Computed values

crystal & system & method & remark & result \\
\hline
reaction SiHCl3* → SiHCl2* + Cl* on Si-terminated tetragonal MoSi2(112) precovered with 3.6 (Cp) per nm² & 1.65 nm² surface supercell & rev-vdW-DF2 & this method missed its lab check on clean surfaces' barriers; the barrier may be too high, as the path starts above the reactants' lowest state; the layer rearranges into a higher form than its reference, and a lower one may exist; the search may have missed a lower arrangement of the layer; DFT didn't follow the whole path; the clean surface's cell may differ in width & energy of the transition state less that on the clean surface, both relative to the gas 1.30 eV \\
clean β-Ga₂O₃ (010) surface & ordered monolayer of the thiol C6H6S (R-SH → RS* + H*, R = phenyl, H* on a surface anion), 2.91 molecules/nm², 2 per cell & BEEF-vdW on rev-vdW-DF2 geometries & this kind of calculation missed its lab check; such changes were mostly too negative & change in work function on coating (the step in the vacuum level, with no band bending) -1.03 eV \\